1. Ba2ZnCu (P4/mmm): r2SCAN meta-GGA e-ph resistivity at 300 K (I ∥ ab) 62.02 μΩ-cm, phonon contribution to the c-axis resistivity at 300 K 58.76 μΩ-cm, λ_e-ph 1.149, 300 K electron mean free path 2.176 nm
2. GePb2Te3 (P-3m1): HSE06 hybrid DFT (remark: doubtful) electron effective mass 0.13 m0
3. ZrS2 (R-3m), (0001) in-plane biaxial strain of +3%, no out-of-plane cell relaxation: evGW0@r²SCAN computed E_g (direct) 2.710 eV
4. Ba3PtAu2As3 (R32): HSE06 hybrid DFT density of electronic states g(E) within roughly 0.2 eV on either side of the Fermi level 0.156 states/eV per atom
5. Nb3Co (Pm-3n): MACE-MPA-0 (machine-learned potential) (remark: without LO-TO splitting) top zone-centre optical mode 288 cm⁻¹
6. CdSnZn2Te4 (I-4): GGA-PBEsol hole effective mass (harmonic mean over directions) 0.465 m0
7. TaMo2 (Cmcm): HISS min. optical phonon freq. at Γ (imag. as negative) 124.9 cm⁻¹
8. ordered PbS0.2Te0.8 (R3m): DD-r²SCANH computed E_gap 1.3 eV
9. LuIrCoIn (F-43m): GGA-PBEsol C44 88.42 GPa, Hill-averaged Poisson ratio 0.313, polycrystalline longitudinal sound velocity 4.277 km/s, S-wave velocity of the polycrystalline material 2.231 km/s, Debye temperature from elastic constants 292.4 K
10. TiSiO4 (F-43m): MACE-MPA-0 (machine-learned potential) bulk modulus 105 GPa
11. NaLiCdO2 (C2/m): HSEsol (remark: doubtful) hole effective mass (harmonic mean over directions) 0.969 m0
12. W2GaC (R3m): SevenNet-0 (machine-learned potential) bulk modulus 197 GPa